## Fe6Si in R-3m, no. 166, at 7.5 GPa
PBEsol results
D(E) averaged from about 0.2 eV below to about 0.2 eV above EF: 0.869 states/eV per atom
spin polarization near the Fermi level: 45.96 %
maximum local spin moment: 2.226 μB
E_MAE (easy axis > 0): 0.035 meV per atom
MAE density (easy axis if positive): 0.538 MJ/m³
local orbital moment on the most magnetic species: 0.035 μB